DFT results

* caesium magnesium phosphate (No. 62): DFT-r2SCAN enthalpy of formation -2.73 eV per atom
* MgAl₇ (No. 225): DFT (LDA) enthalpy of formation 0.01 eV per atom
* TmRhGe (No. 62): DFT-r2SCAN enthalpy of formation -1.08 eV per atom
* cerussite (lead(II) carbonate): HSE06+D3 enthalpy of formation -1.42 eV per atom; vs expt.: formation enthalpy = -699.2 kJ/mol (cerussite, 298.15 K)
* Sc₂Zr₅O₁₃ (No. 1): DFT-r2SCAN enthalpy of formation -3.73 eV per atom
* LaGeH (Cmcm): DFT-r2SCAN enthalpy of formation -0.89 eV per atom
* V₁₂AuGa₃ (No. 47): DFT-r2SCAN enthalpy of formation -0.22 eV per atom
* wurtz-stannite Cu₂MgSiS₄: DFT-r2SCAN enthalpy of formation -0.85 eV per atom
* palmierite-type tribasic barium phosphate: r2SCAN+rVV10 enthalpy of formation -3.22 eV per atom; vs expt.: formation enthalpy = -998 kcal/mol (298 K)
* Sr₃ZnO₄ (No. 167): DFT-r2SCAN enthalpy of formation -2.59 eV per atom
* Sr₂Ga₂O₅ (No. 61): r2SCANh enthalpy of formation -2.61 eV per atom
* sulvanite Cu3NbSe4 (P-43m): DFT-r2SCAN enthalpy of formation -0.61 eV per atom
* BaBi₂O₄ (No. 12): DFT-r2SCAN enthalpy of formation -1.83 eV per atom
* Ag2CdSnSe2S2 (C2): DFT-r2SCAN enthalpy of formation -0.44 eV per atom
* Ba₂CuSn₃ (No. 69): r2SCAN+rVV10 enthalpy of formation -0.65 eV per atom
* SrV₂O₅ (No. 59): r2SCAN+U enthalpy of formation -2.81 eV per atom